DFT results

compound	case	method	remark	result
hydroxylated m-HfO2(001) surface at a bridging OH coverage of 7.6 nm⁻²	band of the Mo-O stretch of O bonded to Hf and Mo (one mode per cell) at the reacting site after the step O-H* + MoO2Cl2 → O-MoO2Cl* + HCl, 1.1 nm² cell	rev-vdW-DF2	the product may have lower forms	mean length of the stretching bonds 1.761 Å
bare iridium (111) substrate	band of the symmetric Si-C stretch of CH3 bonded to Si (one mode per cell) at the reacting site before the step SiMe3* → SiMe2* + Me* (earlier: SiMe3(NMe2) dissociates at its bond to NMe2), 1.0 nm² cell	r2SCAN+rVV10	-	mean length of the stretching bonds 1.887 Å; Cartesian force constant between the bond's two atoms (along the bond) 13.1 eV/Å²
low-cristobalite SiO2(101) (single-silanol coverage: 4.9 nm⁻²)	band of the antisymmetric Mo-Cl stretch of Cl bonded to Mo (the higher in wavenumber of 2 such; one mode per cell) at the reacting site before the step O-MoCl4* + AlMe3 → O-MoMeCl3* + AlMe2Cl (earlier: MoCl5 binds at O-H and loses Cl as HCl), 1.6 nm² cell	PBEsol	-	mean length of the stretching bonds 2.236 Å
β-Si3N4(0001) with NH2 and NH coverages of 6.0 and 6.0 nm⁻²	band of the C-H stretch of CH2 bonded to C and N (the higher in wavenumber of 2 such; one mode per cell) at the reacting site before the step N-Hf(NH2)(NEtMe)2* + NH3 → N-Hf(NH2)2(NEtMe)* + HNEtMe (earlier: Hf(NEtMe)4 binds at N-H and loses NEtMe as HNEtMe, then NH3 replaces the grafted group's NEtMe with NH2, releasing HNEtMe), 1.5 nm² cell	r2SCAN+rVV10	-	mean length of the stretching bonds 1.097 Å; Cartesian force constant between the bond's two atoms (along the bond) 28.3 eV/Å²
clean 2×1-reconstructed Si(001) surface	band of the Sn-H stretch of SnH bonded to three Si (one mode per cell) at the reacting site after the step AsH3(g) → AsH2* + H* (at the two atoms of one dimer (bare Si and bare Sn)), 2.4 nm² cell	rev-vdW-DF2	the product may have lower forms	mean length of the stretching bonds 1.732 Å
Si0.5Ge0.5(100) with OH on the Si atom and H on the Ge atom of every dimer, alternating sides along the row	band of the O-H stretch of hydrogen-bonded OH bonded to Si (2 modes per cell) at the reacting site after the step O-H* + MoO2Cl2 → O-MoO2Cl* + HCl, 1.2 nm² cell	rev-vdW-DF2	one random arrangement of the alloy; the product may have lower forms	mean length of the stretching bonds 0.980 Å
bare Ru(0001)	band of the antisymmetric W-F stretch of F bonded to Ru and W (the lower in wavenumber of 2 such; one mode per cell) at the reacting site after the step WF6 → WF5* + F*, 1.0 nm² cell	PBEsol	the product may have lower forms	mean length of the stretching bonds 2.019 Å
hydroxylated MgO(111), with 13.1 bridging OH per nm²	band of the symmetric Hf-N stretch of N bonded to two C and Hf (one mode per cell) at the reacting site after the step O-H* + Hf(NMe2)4 → O-Hf(NMe2)3* + HNMe2, 0.9 nm² cell	rev-vdW-DF2	the product may have lower forms	mean length of the stretching bonds 2.133 Å